Simulation summary

1. p(2×2)-O/Ir(111) (0.25 ML, fcc hollow), Si atom (in C2H7NSi; bonded to H and N, and to O and Ir of the surface) of reacted SiH3(NMe2) (split into C2H7NSi (on Ir and O), H (on Ir) and OH (with O from the slab, with no bond to the surface)), adsorption density 0.98 nm⁻²: r2SCAN on r2SCAN+rVV10 geometries (remark: other products may be lower) ground-state QTAIM charge of Si 2.67 e, Si Bader charge (core-hole state, incl. hole charge) 1.92 e, Bader electrons gained by the adsorbate upon core-hole creation (overestimates the charge transfer) 1.33
2. alpha-cristobalite SiO2 (101) surface carrying 4.9 × 10¹⁴ single silanols/cm², band of the O-H stretch of weakly hydrogen-bonded OH bonded to Hf (one mode per cell) at the reacting site after the step O-Hf(C5H5)(NMe2)(OH)* + H2O → O-Hf(C5H5)(OH)2* + HNMe2 (earlier: HfCp(NMe2)3 binds at O-H and loses NMe2 as HNMe2, then H2O replaces the grafted group's NMe2 with OH, releasing HNMe2), 1.6 nm² per periodic cell: DFT-PBEsol (remark: the product may have lower forms) average interatomic distance in the bonds that stretch 0.984 Å